Ti2MnH6 (Fm-3m)
functional: r2SCAN
largest atomic moment: 0.81 μB
magnetisation: 0.53 T
size of the spin polarisation at Fermi level: 71 %
lead of parallel spins over the best other order: 48 meV per magnetic atom

ScHfFe4 (R-3m, No. 166)
functional: r2SCAN
largest atomic moment: 2.49 μB
magnetisation: 0.95 T
size of the spin polarisation at Fermi level: 2 %
lead of parallel spins over the best other order: 102 meV per magnetic atom